PdPtSi₂ (001) surface (space group P2₁/m), thickness t = 12.1 Å by PBE => vacuum work function 4.7 eV
Li4Mg2AuGa (space group R3m), (11-20) surface, 11.5 Å film by PBE => vacuum work function 3.7 eV